Q: What does r2SCAN+rVV10 give for Cmcm TaB(010) on Pnma SrZrO3(001)?
A: The shortest interatomic distance across the interface is 1.92 Å and the interfacial dipole shift is 1.23 eV.

Task: estimate the r2SCAN+rVV10 result for cubic C (111) with an orthorhombic InS (010) overlayer.
Answer: shortest interatomic distance across the interface 1.84 Å